Simulation summary

When neutral Si_C in C1 Ge2 Si1 in #115 (32-atom simulation cell, with respect to the elemental phases) is calculated with PBEsol, the defect formation energy is -1.74 eV.
When Ge2 Mg3 N8 Si2 Sn1 in #1 is calculated with PBE, the average bond length from Sn to its 4 closest atoms is 2.318 Å.
When the hafnium zirconium tantalum selenide HfZrTaSe₆ in #149 is calculated with PBE+D3(BJ), the lattice parameter a is 6.266 Å, the c-axis lattice parameter is 6.070 Å, the theoretical density is 7.438 g/cm^3, the average nearest-neighbor distance is 2.621 Å and the mean spacing of neighbouring layers is 6.070 Å.
When the scandium indium gallium oxide ScInGa₂O₆ in #146 is calculated with r2SCAN, the calculated band gap is 3.47 eV.
When an atomically thin sheet of Br1 Mo1 Te4 in #2 (1L) is calculated with rVV10, the CBM depth below vacuum is 4.32 eV.
When the (001) face of PdSn₄ intermetallic in #68 (thickness t = 9.6 Å) is calculated with PBEsol (remark: doubtful: the cells may differ in a second way, such as a distortion that only some of them made, so their differences needn't come from the stated change), the extent of the slab's atomic coordinates along the surface normal is 8.559 Å.
We ran r2SCAN+D3(BJ) on the strontium gold silicide SrAuSi₃ in #107 (remark: doubtful: it includes the strain energy of another functional's geometry) and found that its E_form is -0.40 eV atom⁻¹.
We ran PBEsol+D3 on zinc-blende mercury(II) selenide(110) in #216 (thickness t = 8.7 Å) and found that its valence band maximum below the vacuum level is 5.24 eV. As measured, HgSe (F-43m) has an ionisation energy of 5.8 eV (photoelectric threshold).
We ran rev-vdW-DF2 on an atomically thin sheet of ordered W₀.₅Mo₀.₅Se₂ in #12 (2 monolayers) and found that its m_h* (harmonic average over directions) is 1.455 m_0.
We ran LDA on Hf_Nb (14-fold site) in TiNb₂Mo₄ intermetallic in #8 (1 out of 8) (remark: doubtful: it includes the strain energy of another functional's geometry) and found that its substitution energy E_sub is 0.25 eV.
We ran PBE+D3(BJ) on the (010) face of Ag₂Cu₃Al₅ intermetallic in #12 (thickness t = 4.1 Å) and found that its workfunction is 4.48 eV.
When the (010) surface of Al5InP3As3 in Cm (12.0 Å film) is calculated with HSE06@PBE, the calculated minimum direct energy gap is 2.255 eV.